Calculated properties

[r2SCAN] HfTi4Ni (P4/mmm): optical reflectivity R at 450 nm = 45 %, optical reflectivity R at 550 nm = 54 %, optical reflectivity R at 633 nm = 61 %, optical reflectivity R at 650 nm = 62 %
[r2SCAN+rVV10] triclinic C₆H₅N₃O₄ (P1̄): hole mass along an axis tilted 20° from [11̄0] = 8.6 m_e, hole mass along an axis tilted 9° from [111̄] = 14 m_e
[r2SCAN] tetragonal Co₈Si (I4/mmm): bare conduction-electron plasma energy Ep = 5.35 eV, smallest principal value of unscreened ħω_p = 5.09 eV, lowest plasmon frequency = 15.19 eV, localised surface plasmon Q factor (−ε1/ε2) for 633 nm light = 0.43, solar absorptance of an opaque sample = 31 %, luminous transmittance T_lum for a 10 nm thin film = 20 %
[r2SCAN + SOC] tetragonal HfTiSnO₆ (P4₂nm): energy separation of the spin-split valence bands = 0.00 meV, SOC-induced conduction-band spin splitting = 0.00 meV